## ZnGd3O [R-3m], same cell size and shape as MgGd3O
PBEsol results
remark: doubtful
density of states within about 0.4 eV of the Fermi level: 1.385 states/eV per atom

## YSe5 [Cmcm]
r2SCAN+D3(BJ) results
density of states within about 0.4 eV of the Fermi level: 0.464 states/eV per atom

## TiCoGe [Pnma]
r²SCAN results
density of states within about 0.4 eV of the Fermi level: 0.711 states/eV per atom

## Hf4WSe5Te5 [P3m1]
vdW-DF results
remark: doubtful: the average over energy may be far from the value at the Fermi level itself, and can even change the other way
density of states within about 0.4 eV of the Fermi level: 0.339 states/eV per atom

## Nb2Fe3Co [P63/mmc], at 4 GPa
GAM results
density of states within about 0.4 eV of the Fermi level: 1.192 states/eV per atom
spin polarisation near the Fermi level: 1.29 %
largest spin moment on one atom: 2.548 μB

## Ta2MnPd9 [P4/mmm]
HSE06 results
density of states within about 0.4 eV of the Fermi level: 0.315 states/eV per atom
spin polarisation near the Fermi level: 16.41 %
largest spin moment on one atom: 4.544 μB

## Pt2PdMn3 [P3m1], antiferromagnetic order between adjacent (11-20) planes
vdW-DF-C09 results
density of states within about 0.4 eV of the Fermi level: 0.949 states/eV per atom
largest spin moment on one atom: 3.538 μB

## Hf5Se9Te [P3m1], -2% biaxial strain in the (0001) plane
r2SCAN+D3(BJ) results
density of states within about 0.4 eV of the Fermi level: 0.139 states/eV per atom
energy relative to the unstrained cell: 9.728 meV/atom
mean in-plane stress, positive in tension: -2.954 GPa

## Pd8InSn2 [C2/m]
HSE06 results
density of states within about 0.4 eV of the Fermi level: 0.330 states/eV per atom

## Ti4RuFe3 [I4/mmm], at 4 GPa
r²SCAN results
remark: doubtful: the average over energy may be far from the value at the Fermi level itself, and can even change the other way
density of states within about 0.4 eV of the Fermi level: 0.300 states/eV per atom

## Ti5Al11 [P4mm], +2.4% uniaxial strain along [110]
HSE06 results
density of states within about 0.4 eV of the Fermi level: 0.312 states/eV per atom

## PtCd15 [P-6m2]
optPBE-vdW results
density of states within about 0.4 eV of the Fermi level: 0.296 states/eV per atom

## NbW3Ni4Ge4 [Pm]
vdW-DF-C09 results
density of states within about 0.4 eV of the Fermi level: 0.475 states/eV per atom

## YMn2C2 [I4/mmm], spins alternating (110) planes
TASK results
density of states within about 0.4 eV of the Fermi level: 0.680 states/eV per atom
largest spin moment on one atom: 1.663 μB

## Ni5In [Cmmm], no spin
PBEsol results
density of states within about 0.4 eV of the Fermi level: 1.660 states/eV per atom
energy relative to the ferromagnetic start: 4.48 meV per Ni atom

## WSn2S4Se2 [P-1], P-1-ordered
LDA results
density of states within about 0.4 eV of the Fermi level: 0.238 states/eV per atom

## In2GaSb3 [C2/c]
HSE12s results
density of states within about 0.4 eV of the Fermi level: 0.514 states/eV per atom

## ScICl [P1]
r2SCAN+rVV10 results
remark: doubtful: the average over energy may be far from the value at the Fermi level itself, and can even change the other way
density of states within about 0.4 eV of the Fermi level: 0.581 states/eV per atom

## Sn4S4SeTe3 [P3m1], biaxially strained by +1% in the (0001) plane
HSE06+D3(BJ) results
density of states within about 0.4 eV of the Fermi level: 0.144 states/eV per atom

## Ba3Bi2O7 [I4/mmm], biaxially strained by +2% in the (001) plane
SCAN+rVV10 results
density of states within about 0.4 eV of the Fermi level: 0.143 states/eV per atom

## Sn8GePb7 [P-4]
WC results
density of states within about 0.4 eV of the Fermi level: 0.199 states/eV per atom

## MgCoO2 [P4/mmm]
PBEsol results
remark: not the ground state
density of states within about 0.4 eV of the Fermi level: 0.794 states/eV per atom
spin polarisation near the Fermi level: -61.89 %
largest spin moment on one atom: 2.061 μB

## tetragonal HgO
rev-vdW-DF2 results
remark: doubtful
density of states within about 0.4 eV of the Fermi level: 0.388 states/eV per atom

## Ni6CoSi7 [P4/mmm], biaxially strained by -0.5% in the (100) plane
HSE06 results
density of states within about 0.4 eV of the Fermi level: 0.220 states/eV per atom
energy relative to the unstrained cell: 0.241 meV/atom
mean in-plane stress, positive in tension: -0.359 GPa